amorphous Ga-Zn oxide (Ga:Zn = 2:1), O atom (bonded to 2 Ga and 1 Zn; 3.50 Å from the defect) at an O vacancy holding one H (charge +1; as H on metal; the missing O was bonded to 2 Ga and 1 Zn; nearest metals Ga at 1.8 Å, Zn at 2.0 Å, Ga at 2.5 Å, Zn at 3.1 Å and Ga at 3.3 Å) by LAK on r2SCAN geometries (remark: such values missed their lab check; a learned potential made the glass) -> ¹⁷O QCC (C_Q) 4.31 MHz
Ru2Si (No. 62), Ru_{i} by RPBE + transition-state theory with r2SCAN vibrations (remark: the same calculation in r2SCAN missed its lab check on diffusion in compounds; its lowest form is Ru on Si's site plus Si interstitial; a lower path may exist) -> log₁₀ of the defect's own diffusivity parallel to a (cm²/s, not multiplied by defect concentration) at 300 °C -11.6
amorphous SiO2 with 4.1×10¹⁴ OH/cm², reaction O-H* + O-Hf(C5H5)(NMe2)2* → (O)2Hf(C5H5)(NMe2)* + HNMe2 (later ligand exchange; following O-H* + HfCp(NMe2)3 → O-Hf(C5H5)(NMe2)2* + HNMe2; the grafted Hf is bonded to one O of the surface), 1.45 nm² cell by ωB97M-V//r2SCAN+rVV10 (remark: not checked against measurements; one patch of a glass that a learned potential made) -> net reaction energy to the desorbed, separated products 0.07 eV, ΔE(ads. products), pre-desorption reaction energy -0.59 eV, desorption energy of the gas-phase product 0.66 eV
low-density amorphous InGaZnO4 (5.53 g/cm³), O atom (bonded to 2 In and 1 Ga; 3.01 Å from the defect) at an O vacancy holding one H (charge -1; as H on metal; the missing O was bonded to 2 In, 1 Ga and 1 Zn; nearest metals Zn at 1.6 Å, In at 2.0 Å, In at 2.7 Å, Ga at 3.3 Å and Zn at 3.4 Å) by DFT-r2SCAN (remark: not checked against measurements; a learned potential made the glass; metals trap two of the electrons, and in HSE06 such forms are almost never as stable as charge +1; includes a lasting rearrangement of the glass; without the cell's charged background, about 0.2 eV higher per unit of positive charge; with the core hole its sign may differ) -> initial-state O 1s core-level shift (CLS) from the mean O binding energy in the defect-free film 0.02 eV, defect-induced initial-state shift in the O 1s binding energy of the same atom 0.13 eV
aqueous HO2⁻ etch step that breaks the Si-Ge bond of the SiGe model cluster Si(GeH3)(OH)2-GeH3 but not the etchant's O-O bond, 3 further explicit waters, etchant at 1 mol/L, associative path by ωB97M-V/SMD//B3LYP-D4 (remark: this method missed its lab check; ωB97M-V's barriers for Ge and SiGe are far above those from measured etch rates) -> Δ‡G at 25 °C (greatest increase from the reactants or any preceding local minimum) 35.7 kJ/mol, log10 of the reaction rate per bond in 1/s from the Eyring equation at 25 °C with 1 M etchant 6.5, log_10 of the per-bond second-order Eyring rate constant (M⁻¹ s⁻¹) at 25 °C in the dilute limit 9.4
ordered Hf0.5Zr0.5O2 (No. 7), C_{O}–C_{O} complex, polar orthorhombic phase, Hf and Zr in alternate (001) planes, charge +2, on the O site with 2 Hf at 2.04 to 2.13 Å and 1 Zr at 2.17 Å and the O site with 2 Hf at 2.04 to 2.14 Å and 1 Zr at 2.17 Å by DFT-r2SCAN (remark: such values missed their lab check, which had only other elements; the frozen core may make Hf's shifts 10 to 20% too large) -> initial-state Hf 4f core-level shift ΔE_B with respect to the perfect crystal for the atom at 2.1 Å from the defect centre 0.22 eV, initial-state Hf 4f core-level shift ΔE_B with respect to the perfect crystal for the atom at 2.5 Å from the defect centre 0.43 eV, initial-state Hf 4f core-level shift ΔE_B with respect to the perfect crystal for the atom at 3.6 Å from the defect centre 0.29 eV
clean (110) facet of W, reaction Mo(PhEt)2 → C16H19Mo* + H* (by C-H scission; Mo(PhEt)2 = bis(ethylbenzene)molybdenum) at a full inhibitor layer of 3-hexyne (bound by hexyne → C6H9* + ½ H2; 3.4 per nm²), less one molecule per cell,, 1.48 nm² cell, gas at 10 Pa by transition-state theory on rev-vdW-DF2//r2SCAN+rVV10 (remark: not checked against measurements; a structure isn't fully relaxed; assumes that the H is carried off; with estimated vibrations) -> log₁₀ of the net reaction rate per surface site (s⁻¹) at 150 °C, side reactions ignored 1.1, log₁₀ of the net reaction rate per surface site (s⁻¹) at 250 °C, side reactions ignored 0.3, log₁₀ of the net reaction rate per surface site (s⁻¹) at 350 °C, side reactions ignored -0.2
amorphous In-Ga-Zn oxide (In:Ga:Zn = 1:1:2), In atom (bonded to 5 O; 3.02 Å from the defect) at interstitial H (charge -1; as a hydroxyl; nearest metals Ga at 2.5 Å, In at 2.7 Å, Ga at 2.8 Å, In at 3.0 Å and Zn at 3.1 Å) by HSE06 on r2SCAN geometries (remark: such values missed their lab check, which had only other elements; a learned potential made the glass; the structure isn't a minimum in HSE06; metals trap two of the electrons, and in HSE06 such forms are almost never as stable as charge +1; includes a lasting rearrangement of the glass) -> C_Q (e²qQ/h) of ¹¹⁵In 193 MHz
MoO2(CH3)Br(a) → MoO2Br(a) + CH3(a) on the molybdenum (111) surface by optB88-vdW//rev-vdW-DF2 (remark: this method puts whole depositions too far uphill) -> ΔE_rxn (species adsorbed separately) -0.35 eV
rutile TiO2 with 1 Er for Ti and 1 F for O in 8 formula units, lowest arrangement found, stress-free, space group Cm, the ideal rutile cell's axes a ≤ b by DFT (LDA) (remark: not checked against measurements; undoped rutile TiO2 comes out much too soft; includes local shifts around the defects) -> mean polar off-centring of titanium along the a axis 0.000 angstrom, mean Ti polar displacement along the b axis 0.000 angstrom, average polar displacement of Ti along c 0.004 angstrom
polar Pca2₁ phase of ZrO2 with 3.12 cat.% C, stress-free, one quasi-random Zr31CO64 cell, uniform polarization reversal with the polar and spacer layers swapping roles by DFT-r2SCAN (remark: the same calculation in r2SCAN+rVV10 missed its lab check; real films switch at far lower fields) -> intrinsic coercive field from max. dE/dP along the path, forward switching 10.1 MV/cm, backward intrinsic coercive field (maximum-slope estimate from the switching path) 4.8 MV/cm
monoclinic HfO2 (P21/c), interstitial H next to interstitial N, charge -1, spin 1/2, about C1 symmetry, nucleus: O with 4 Hf at 2.10 to 2.28 Å and 1 H at 2.20 Å, 2.58 Å from the atom with the most spin by DFT-HSE06 (remark: this charge is never the stable one) -> principal component of A(¹⁷O) with the smallest absolute value -6.98 MHz, principal component of A(¹⁷O) with the second-largest magnitude -7.06 MHz, ¹⁷O principal hyperfine coupling constant (largest in magnitude) -15.5 MHz, core correction A_1c to the ¹⁷O Fermi-contact hyperfine coupling 1.95 MHz
bare α-Al2O3(0001), ordered monolayer of the phosphonic acid C12H11O3P (R-PO(OH)2 → RPO3H* + H*, R = biphenyl-4-yl, H* on a surface anion), 2.56 molecules per nm², 1 per cell by BEEF-vdW on rev-vdW-DF2 geometries (remark: not checked against measurements; protons moved, so the layer isn't quite the equation's product; includes a rearrangement of the surface) -> energy of reaction per attached molecule starting from the unfunctionalised substrate and the gas (negative if downhill) -4.37 eV
intermediate in the gas-phase ligand-exchange reaction MoF6 + AlI3 → MoF5I + AlFI2, singlet, with both the old and the new bonds by r2SCAN-D4//ωB97X-D3(BJ) (remark: not checked against measurements) -> enthalpy change from the free reactants at 298 K -36.2 kJ/mol
Ru (No. 194), (20-21) facet, unreconstructed, terrace ending in a close pair of planes, vicinal to (10-11), second lowest-energy edge termination in PBEsol, whose least coordinated atom is Ru with 6 neighbours by RPBE on rescaled PBEsol geometries (remark: not checked against measurements) -> E_surf 3.05 J/m2
low-k organosilicate glass (SiCOH) with a 1:3 CH3:Si ratio (Si30C10O55H30 supercell), one Ne atom, at one cell's lowest site, centred 2.84 Å from the nearest atom of the undisturbed glass, closest contact Ne to H 2.84 Å by r2SCAN+rVV10 (remark: not checked against measurements; the glass is a bond-switching model) -> solution energy E_sol (gas-phase reference, negative = bound) -0.13 eV, E_sol(with ZPE) − E_sol(without ZPE) 0.01 eV
4H-SiC:N (P63mc, [N] = 3.0×10²¹ cm⁻³, 6.25% of Si sites), periodic array of neutral dopants, site beside 4 C (quasi-cubic), at the undoped r2SCAN lattice, site symmetry m by DFT-r2SCAN (remark: not checked against measurements; another form is close in energy, and other methods may prefer it) -> average distance from N to its nearest neighbors 1.823 angstrom, smallest first-neighbour distance around nitrogen 1.570 angstrom, max. N NN distance 2.550 angstrom, magnitude of the N off-centring from the lattice site 0.30 angstrom, supercell magnetic moment per dopant atom 1 μB, ⟨d_NN⟩ of the replaced atom in the pure host 1.885 angstrom
amorphous indium zinc oxide with an atomic In:Zn ratio of 1:5, Zn atom (with a share of the trapped electrons; neighbours O at 1.94, 1.94 and 2.03 Å; nearest metal In at 2.68 Å; 1.68 Å from the defect) at an O vacancy (charge 0; the missing O was bonded to 1 In and 4 Zn; nearest metals Zn at 1.7 Å, Zn at 1.7 Å, In at 2.3 Å, Zn at 2.3 Å and Zn at 2.4 Å) by r2SCAN ΔSCF (remark: not checked against measurements; a learned potential made the glass; it may ionize in a larger cell) -> XPS chemical shift ΔE_b of the Zn 2p level relative to its mean in the defect-free film -0.05 eV
Ti5Si3 (No. 193), random vacancies on the Ti sublattice, 6.2 per 100 lattice sites, or 10% of the Ti sites by DFT-PBEsol -> minimum Si–Si nearest-neighbor distance 2.65 angstrom, closest Si···Ti contact 2.48 angstrom, minimum Ti–Ti nearest-neighbor distance 2.49 angstrom
initially clean Rh(100) after adsorption of 3.5 O atoms per nm², removal of one surface atom as Rh(g), 1.15 nm² cell by RPBE//r2SCAN+rVV10 (remark: not checked against measurements; an upper bound) -> E_removal (easiest site found, any ligands from the surface) 5.19 eV
gas-phase EI fragmentation pathway HfCl(OH)2 + e⁻ → [HfCl(OH)]⁺ + OH + 2e⁻ by B2GP-PLYP-D3(BJ)//ωB97X-D3(BJ) (remark: not checked against measurements) -> minimum energy thermochemically required for the reaction at 0 K 12.61 eV
ordered Ga0.125Al0.875N (No. 8), O_{i}, an ordered alloy by r2SCAN with HSE06 band edges (remark: a lower state may be missing; the host's gap may be too narrow) -> E(0/+) - E_VBM 1.12 eV, donor ionization energy (0/+) 4.11 eV, E(2−/0) - E_VBM 3.23 eV, E_CBM - E(2−/0) 2.00 eV
clean (111) facet of Cu, tetrakis(dimethylamido)hafnium adsorbed on a full inhibitor layer of diethyl sulfide (bound by Et2S → C4H9S* + ½ H2; 2.7 per nm²), less one molecule per cell,, 1.48 nm² cell by transition-state theory on rev-vdW-DF2//r2SCAN+rVV10 (remark: not checked against measurements; with estimated vibrations) -> molecular desorption activation energy from the local Arrhenius slope at 250 °C 0.74 eV, base-10 logarithm of the rate constant for desorption of the intact molecule in s⁻¹ at 150 °C 10.3, base-10 logarithm of the rate constant for desorption of the intact molecule in s⁻¹ at 250 °C 12.0
adsorbate-free rutile-type TiO2(110), top Ti atom (originally bonded to 5 O) carrying 1 CH3COO (the surface has 1 H on its O atoms), 1.15 nm² cell by r2SCAN+rVV10 (remark: sensitive to the slab's thickness) -> Ti Bader charge 2.38 e, net Bader charge of all ligands -0.61 e, Ti atom outward displacement 0.17 angstrom, shortest bond length between the Ti atom and the surface 1.93 angstrom, remaining back-bond count of the Ti atom to the surface 5
Al(CH2CHCH2)I2 adsorbed on Al/Co-terminated CoAl(110) by detailed balance with unit sticking on RPBE//rev-vdW-DF2 (remark: the same calculation in rev-vdW-DF2 missed its lab check on binding energies; an adsorbate has partly split; close to its periodic image, so may depend on the cell's size; some starts fell apart, so it may be short-lived) -> desorption rate constant at 200 °C, log10(k/s⁻¹) 4.1, desorption rate constant at 300 °C, log10(k/s⁻¹) 6.9, desorption rate constant at 400 °C, log10(k/s⁻¹) 8.7
C (Fd-3m), Au on C's site, neutral, 3 unpaired electrons, 1e20 defects/cm³ by HSE06 (partly with r2SCAN force constants) + T-matrix and Boltzmann transport (remark: the same calculation in r2SCAN missed its lab check; leaves out scattering by the defect's spin or reorientation; from a small supercell, whose images affect the defect strongly) -> phonon thermal conductivity at 300 K with mean free paths limited to 20 nm by boundary scattering 64.4 W/m·K, phonon thermal conductivity at 300 K with mean free paths limited to 100 nm by boundary scattering 179 W/m·K, phonon thermal conductivity at 300 K with mean free paths limited to 1000 nm by boundary scattering 346 W/m·K
NiSi(010) (clean surface, Pnma indexing, b = shortest axis), Cl atom (bonded to S, and to Ni of the surface; one of 2 alike) of intact adsorbed SOCl2, coverage 0.89 per nm² by PBEsol ΔSCF on r2SCAN+rVV10 geometries (remark: its lab check passed, but had no case like this; the thin slab distorts; the surface is metastable, as it has a lower form; at best metastable, as a reacted form is lower) -> E_B(Cl 2p3/2) (E_F = 0, calibrated to one experimental line) 198.19 eV
Si(100)-(2×1):H (one H on each dimer atom) after adsorbing 5.1 HF per nm², removal of one surface atom as SiF4(g), 1.18 nm² cell by RPBE//r2SCAN+rVV10 (remark: not checked against measurements; a rebuilt layer, which a real surface needn't reach; an upper bound) -> E_removal (easiest site found, any ligands from the surface) 0.37 eV
CO adsorbed on Si-terminated TaSi2(10-12) by detailed balance with unit sticking on RPBE//rev-vdW-DF2 (remark: the same calculation in rev-vdW-DF2 missed its lab check on binding energies) -> desorption rate constant at 200 °C, log10(k/s⁻¹) 5.4, desorption rate constant at 300 °C, log10(k/s⁻¹) 7.1, desorption rate constant at 400 °C, log10(k/s⁻¹) 8.4
restructured pre-fluorinated wurtzite ZnO(10-10) carrying F, following adsorption of 0.7 HF nm⁻², 1.34 nm² cell by r2SCAN+rVV10 (remark: a rebuilt layer, which a real surface needn't reach) -> change in vacuum level on surface modification, aligned to the potential in the slab interior -0.34 eV
gas-phase reaction Ta3F15 → 3 TaF5 by CCSD(T)//PBE0-D3(BJ) (remark: not checked against measurements) -> ΔH_diss(298 K) 230.0 kJ/mol
the reaction Al(C2H5)(Cp)* → Al(Cp)* + C2H5* on Al-terminated θ-CuAl2(001) by harmonic transition-state theory on optB88-vdW//rev-vdW-DF2 (remark: the same calculation in rev-vdW-DF2 missed its lab check on barriers; the path may not begin at the reactant's pose) -> log10(k_rev/s⁻¹) at 300 °C, per site at unit coverages 7.4